Simulation summary

an isolated pair of neutral He and Kr atoms, lowest electronic state found, classical scattering by the repulsive part of the potential, by centre-of-mass energy
functional: scalar-relativistic PBE0
remark: the same calculation in r2SCAN missed its lab check on noble gases' repulsion below 80 eV
momentum-transfer cross section (at 100 eV): 1.64 Å²
momentum-transfer cross section (at 300 eV): 0.764 Å²
momentum-transfer cross section (at 1000 eV): 0.276 Å²
momentum-transfer cross section (at 3000 eV): 0.0969 Å²

Au at an W site in a-W2N, site-averaged
functional: RPBE on r2SCAN geometries
remark: not checked against measurements; a learned potential made the glass; sites were chosen for an easy hop of the host's atom
binding energy to a neighbouring W vacancy (positive if they attract): 0.17 eV

amorphous SiO2 surface with 4.1 F atoms per nm², reaction F* + BuSH → SBu* + HF (BuSH = butanethiol), 1.45 nm² supercell
functional: r2SCAN+rVV10
remark: one patch of a glass that a learned potential made; the slab has a lower form
length of the new S-Si bond in the product: 2.09 Å

the reaction CH3C(CH2)(O)C(CH)CH2* → CH3C(CH)(O)C(CH)CH2* + H* on Ru(10-11)
functional: harmonic transition-state theory on r2SCAN+rVV10//rev-vdW-DF2
remark: the same calculation in rev-vdW-DF2 missed its lab check on barriers
log10 of the forward rate constant in s⁻¹ (200 °C): 7.2
log10 of the forward rate constant in s⁻¹ (300 °C): 8.2
log10 of the forward rate constant in s⁻¹ (400 °C): 9.0
log10 of the backward rate constant in s⁻¹ (300 °C, per site at unit coverages): 6.7

bare β-Si3N4(0001), surface Si atom (bonded to 3 N, and to S of the adsorbate; 0.1 Å below the adsorbate-free surface's top heavy atom) beside reacted H2S (split into SH (on Si) and H (on N)), coverage 0.67 per nm²
functional: HSE06 ΔSCF on r2SCAN+rVV10 geometries
remark: its lab check passed, but had no case like this; the surface is metastable, as it has a lower form; other products may be lower
core-level Si 2p3/2 binding energy (from the vacuum level of the adsorbate-free surface, calibrated to one measured line): 107.15 eV
core-level Si 2p3/2 binding-energy shift (relative to the substrate's own line): 0.34 eV

bare TiN(100), reaction BuNH2 → C4H10N* + H* (by C-H scission, on the surface's metal atoms; BuNH2 = butylamine), 1.16 nm² cell, gas at 10 Pa
functional: transition-state theory on rev-vdW-DF2//r2SCAN+rVV10
remark: this method missed its lab check on sticking probabilities; assumes that the H is carried off
log10 of the net rate per site in s⁻¹, ignoring competing reactions (150 °C): -7.5
log10 of the net rate per site in s⁻¹, ignoring competing reactions (250 °C): -6.2
log10 of the net rate per site in s⁻¹, ignoring competing reactions (350 °C): -5.4
log10 of the net rate per site in s⁻¹, ignoring competing reactions (450 °C): -4.8

gaseous Ru(allyl)Br(CO), name: (allyl)bromo(carbonyl)ruthenium
functional: ωB97M-V//ωB97X-D3(BJ)
ground-state spin multiplicity: 1

IGZO (InGaZnO4) (P2/m, No. 10), vacancy–W complex (V_In–W_In), Ga and Zn ordered in rows, charge +1, spin 1/2, on the In site with 6 O at a mean 2.19 Å and the In site with 6 O at a mean 2.19 Å, about C1 symmetry, nucleus: Ga with 5 O at 1.87 to 2.16 Å, 4.78 Å from the atom with the most spin
functional: DD-PBE0 on HSE06 geometries
remark: the isotropic part lacks core polarization
isotropic ⁶⁹Ga hyperfine coupling a: -3.25 MHz
axial ⁶⁹Ga hyperfine coupling b (A∥ = a + 2b): 0.22 MHz

aqueous acid attack by H3O⁺ on cluster-modeled SiO2 (Si(OH)3-OSiH3) with hydrolytic Si-O bond rupture, 3 additional explicit H₂O, etchant at 1 mol L⁻¹, associative reaction path
functional: r2SCAN-D4/SMD//B3LYP-D4
remark: this method missed its lab check; the change with temperature is unreliable; probably too high, as the hydronium must stay beside the bond
log10 of the Eyring rate per bond in s⁻¹ (80 °C, 1 mol/L of etchant): -0.8
log10 of the Eyring rate per bond in s⁻¹ (160 °C, 1 mol/L of etchant): -0.2

silicon (Si), Sn–vacancy pair (V_Si–Sn_Si), lowest-energy configuration for each charge state
functional: DFT (r2SCAN)
remark: the spin is unsure
transition level above valence band (0/-1): 0.52 eV
pressure coefficient of the transition level's height above the valence band (0/-1): -4 meV/GPa
pressure coefficient of the transition level's depth below the conduction band (0/-1): -14 meV/GPa

amorphous phase of In-Ga-Zn-O with 1:3:2 cation stoichiometry, Zn atom (neighbours O at 1.90, 1.96, 1.98 and 2.05 Å; nearest metal Zn at 2.84 Å; 4.66 Å from the defect) at interstitial H (charge 0; as H on metal; nearest metals Zn at 1.6 Å, In at 2.2 Å, Ga at 2.5 Å, Ga at 3.1 Å and Ga at 3.2 Å)
functional: LAK on r2SCAN geometries
remark: a learned potential made the glass; the structure isn't a minimum in HSE06; the isotropic part lacks core polarization; this form is never the stable one in HSE06
isotropic ⁶⁷Zn hyperfine coupling: -15.8 MHz
principal ⁶⁷Zn hyperfine value (smallest in size): -8.4 MHz
principal ⁶⁷Zn hyperfine value (middle in size): -14.5 MHz
principal ⁶⁷Zn hyperfine value (largest in size): -24.6 MHz

reaction GeF2(NH2)⁺(g) → GeF(NH2)⁺(g) + F(g)
functional: ωB97M-V//ωB97X-D3(BJ)
remark: not checked against measurements
dissociation energy at 0 K: 4.19 eV

Se adatom on free-standing monolayer h-BN
functional: r2SCAN+rVV10
remark: not checked against measurements
formation energy when neutral (from solid Se): 2.23 eV

gaseous GeI4⁻, doublet, anion of: germanium tetraiodide
functional: ωB97X-D3(BJ)
zero-point energy: 0.058 eV
lowest harmonic wavenumber: 20 cm-1
highest harmonic wavenumber: 224 cm-1

SiOCN glass (H atomic fraction 11%, model stoichiometry Si40O40N18C10H14), one Ne atom, at rest in the lowest-energy site of one cell, centered 2.88 Å from the nearest atom of the pristine glass, shortest contact Ne–H 2.87 Å
functional: r2SCAN+rVV10
remark: the glass is a bond-switching model
harmonic wavenumber of the guest with the glass held still (highest mode): 60 cm-1
harmonic wavenumber of the guest with the glass held still (2nd highest mode): 50 cm-1
harmonic wavenumber of the guest with the glass held still (3rd highest mode): 40 cm-1

rhodium aluminide (RhAl) (Pm-3m, No. 221), freestanding 0.63-nm-thick (110)-oriented thin film, slab of 3 atomic layers, ordered F adlayer (8 atoms/nm²) on the top surface
functional: DFT (r2SCAN)
remark: not checked against measurements
adsorption energy per F atom (against ½ F2, negative if bound, without zero-point energy): -3.74 eV

Mo(110) with half a monolayer of O adsorbed at three-fold hollows in a (2×1) pattern, surface Mo atom (bonded to 10 Mo, and to Cl of the adsorbate; 1.2 Å below the adsorbate-free surface's top heavy atom) beside reacted BCl3 (split into BCl2 (on Mo and O) and Cl (on Mo)), adsorption density 0.89 nm⁻²
functional: RPBE ΔSCF on r2SCAN+rVV10 geometries
remark: its lab check passed, but had no case like this; other products may be lower
core-level Mo 3d5/2 binding energy (from the Fermi level, calibrated to one measured line): 227.63 eV
core-level Mo 3d5/2 binding-energy shift (relative to the substrate's own line): -0.26 eV

GaMe3 adsorbed on bare anatase TiO2(101), non-dissociative adsorption, θ = 0.86 nm⁻²
functional: ωB97M-V//r2SCAN+rVV10
remark: not checked against measurements
adsorption energy (negative if bound): -1.11 eV

polar orthorhombic Hf0.5Zr0.5O2 (space group 29) with cation-site Sr at 3.12% and compensating O vacancies on 1.56% of the O sublattice, (111) film, equibiaxial strain +3%, one SQS realization, cell contents Zr16Hf15SrO63
functional: DFT-PBEsol
remark: not checked against measurements
lattice constant a: 5.315 Å
lattice constant b: 5.106 Å
lattice constant c: 5.126 Å

amorphous HfO2 with 6.7 OH groups/nm², F atom (in C5HF6O2; bonded to C; one of 6 alike) of reacted hexafluoroacetylacetone (enol) (split into C5HF6O2 (on Hf) and H (on O)), adsorption density 0.84 nm⁻²
functional: HSE06 ΔSCF on r2SCAN+rVV10 geometries
remark: not checked against measurements; one small patch, and a learned potential made the glass; other products may be lower
core-level F 1s binding-energy shift (relative to F bonded to C in gaseous Hhfac, 1.34 Å from its heavy neighbour): -1.85 eV

amorphous Ga-Zn oxide (Ga:Zn = 1:5), O atom (neighbours Zn at 1.88 Å (which has 2 O), Zn at 2.01 Å (3 O), Ga at 2.05 Å (5 O), Zn at 2.23 Å (4 O); 2.55 Å from the defect) at an O vacancy holding one H (charge 0; as H on metal; the missing O was bonded to 4 Zn; nearest metals Zn at 1.8 Å, Zn at 1.8 Å, Zn at 2.2 Å, Zn at 2.7 Å and Zn at 3.3 Å)
functional: LAK on r2SCAN geometries
remark: a learned potential made the glass; it may ionize in a larger cell; this form is never the stable one in HSE06
net s spin on the atom (in its PAW sphere): 0.006 electrons
net p spin on the atom (in its PAW sphere): 0.063 electrons

the aqueous cleavage of the Si-O bond of Si(OSi(OH)3)2F-OSi(OH)3 (a cluster model of SiO2) by HF2⁻, 3 further explicit waters, etchant at 1 mol/L, associative path
functional: ωB97M-V/SMD//B3LYP-D4
remark: this method missed its lab check; the change with temperature is unreliable
Gibbs energy barrier at 80 °C (largest rise from the reactants or any minimum reached first): 53.6 kJ/mol
log10 of the Eyring rate per bond in s⁻¹ (80 °C, 1 mol/L of etchant): 4.9

pair of neutral In and Os atoms in vacuum, zero of energy at infinitely separated atoms, lowest electronic state obtained
functional: scalar-relativistic CCSD(T)
remark: not checked against measurements; lacks spin-orbit coupling, which matters here
interaction energy (1.1 Å apart): 184.8 eV
interaction energy (1.2 Å apart): 120.3 eV
interaction energy (1.3 Å apart): 78.63 eV
interaction energy (1.4 Å apart): 51.49 eV
interaction energy (1.6 Å apart): 21.91 eV
interaction energy (1.8 Å apart): 8.307 eV

titanium tin carbide MAX phase (P6_3/mmc, No. 194)
functional: r2SCAN with spin–orbit coupling + Boltzmann transport
remark: the same calculation in r2SCAN missed its lab check
phonon-limited resistivity at 295 K (along a): 11.1 μΩ cm
phonon-limited resistivity at 295 K (along c): 28.8 μΩ cm
phonon-limited resistivity at 295 K (averaged over directions): 14.0 μΩ cm

gas-phase silylation Mo(CH2CHCH2)Cp(CO)2 + SiH4 → Mo(CH2CHCH2)(SiH3)(CO)2 + CpH
functional: PBE0-D3(BJ)//ωB97X-D3(BJ) (ωB97X-V for some structures)
remark: not checked against measurements
reaction enthalpy at 298 K: 224.0 kJ/mol

alpha-germanium telluride, Au in an interstitial position (Au_i)
functional: hybrid DFT (HSE06)
distance from the Au atom to its nearest neighbour, Ge (charge +1): 2.54 Å

clean (110) surface of tungsten, Si atom (in ClSi; bonded to Cl, and to 4 W of the surface) of reacted Si2Cl6 (split into ClSi (on W), Cl2Si (on W) and 3 × Cl (on W)), adsorption density 0.88 nm⁻²
functional: PBEsol ΔSCF on r2SCAN+rVV10 geometries
remark: not checked against measurements; other products may be lower
core-level Si 2p3/2 binding-energy shift (relative to Si bonded to 3 Cl and Si in gaseous Si2Cl6, after adding the adsorbate-free surface's work function): -4.45 eV

gas-phase reaction Al(N(CH3)2)2(dmap) → AlH(N(CH3)2)(dmap) + CH3NCH2, dmap: 1-dimethylamino-2-propoxide
functional: rev-vdW-DF2//PBE0-D3(BJ)
remark: the same calculation in ωB97M-V missed its lab check on main-group barriers
activation enthalpy at 298 K (one step): 189.7 kJ/mol

bare copper(111), reaction Si(nPr)(OMe)3 → Si(nPr)(OMe)2* + OMe* (Si(nPr)(OMe)3 = trimethoxy(propyl)silane), 1.48 nm² supercell
functional: r2SCAN+rVV10
remark: not checked against measurements
reaction energy (from the separated reactants to the adsorbed products, with the surface annealed): -0.55 eV

molybdenum phosphide (MoP) (P-6m2, No. 187), freestanding 1.13-nm-thick (11-20)-oriented thin film, number of atomic layers N = 7
functional: PBEsol on rescaled r2SCAN geometries
remark: this method missed its lab check on elements' work functions
work function: 4.62 eV

amorphous phase of In-Ga-Zn-O with 4:2:3 cation stoichiometry, O atom (bonded to 2 In and 2 Zn; 3.44 Å from the defect) at interstitial H (charge -1; as H on metal; nearest metals Ga at 1.6 Å, Zn at 2.0 Å, In at 2.7 Å, Zn at 3.0 Å and Zn at 3.3 Å)
functional: LAK on r2SCAN geometries
remark: such values missed their lab check; a learned potential made the glass; usually not the lowest form at this charge; the sign means little, as η is near 1
quadrupole coupling C_Q of ¹⁷O: -2.03 MHz

fcc Ir(111) – a-W2N – fcc Ir(111) junction, a-W2N melt-quenched and about 10 Å thick, mean of 3 small samples, listed from the bottom up, close-packed rows parallel, the two leads aligned
functional: r2SCAN + Landauer transport
remark: this method missed its lab check on sharp joins of pure metals; a learned potential made the glass
specific resistance: 3.15 fΩ m²